We ran r2SCAN meta-GGA on rhodium impurity at the CSL Σ5 (310)[001] symmetric tilt boundary in fcc copper (substituting for Cu 2.1 Å from the boundary plane, one solute atom per 0.81 nm²) (remark: this method missed its lab check) and found that its solute binding energy relative to a substitutional site in bulk Cu, negative if bound is -0.02 eV.

We ran HSE06 ΔSCF on r2SCAN geometries on a Ga atom (neighbours O at 1.87, 1.88, 1.92, 1.96 and 2.13 Å; nearest metal In at 3.08 Å) in amorphous InGaO_x (In/Ga = 1/2) (defect-free, quenched sample 3) (remark: not checked against measurements; a learned potential made the glass) and found that its Ga 2p XPS binding energy shift vs. the mean over Ga atoms in the defect-free film is -0.43 eV.